Computed values

[HISS] trigonal Cs2SrMnBr6 (P-3m1), (10-10) facet, film thickness 20.0 Å (remark: doubtful: it includes the strain energy of another functional's geometry): surface energy = 0.1 J/m^2
[HSE12s] rhombohedral RhPt2Al4 (R-3m), (10-11) facet, film thickness 10.8 Å (remark: doubtful: it includes the strain energy of another functional's geometry): surface energy = 1.8 J/m^2
[PET-OMat-S (machine-learned potential)] tetragonal WPt5Cu4 (P4/mmm), (110) facet, film thickness 5.9 Å: surface energy = 2.0 J/m^2
[MACE-MPA-0 (machine-learned potential)] monoclinic K2HSBr (P2_1/m), (010) facet, film thickness 12.0 Å: surface energy = 0.2 J/m^2
[PBEsol] beta-strontium cyanamide, (11-20) facet, film thickness 3.9 Å: surface energy = 0.5 J/m^2
[WC] SrZnSn2 (P21/m), (010) surface, 9.0 Å film (remark: doubtful: the reference from which the result counts may be unsound): surface energy = 0.7 J/m^2
[MACE-MPA-0 (machine-learned potential)] tetragonal Co2PtNi2Al5 (P4/mmm), (110) facet, film thickness 6.0 Å: surface energy = 1.6 J/m^2
[MS1] rhombohedral BaSrSbI (R3m), (11-20) facet, film thickness 7.3 Å (remark: doubtful: it includes the strain energy of another functional's geometry): surface energy = 0.5 J/m^2
[r²SCAN+rVV10] Ti3FeIr2 (P4/mmm), (101) surface, 8.4 Å film: surface energy = 3.1 J/m^2
[PET-OMat-S (machine-learned potential)] rhombohedral CoPtNi5 (R3m), (11-20) facet, film thickness 6.4 Å: surface energy = 2.2 J/m^2
[WC] rhombohedral Mg2Zn3S3Te2 (R3m), (11-20) facet, film thickness 4.1 Å (remark: doubtful: it includes the strain energy of another functional's geometry): surface energy = 0.4 J/m^2
[MS-B86bl] tetragonal CaMnRhP2 (I-4m2), (100) facet, film thickness 7.9 Å (remark: doubtful: it includes the strain energy of another functional's geometry): surface energy = 1.3 J/m^2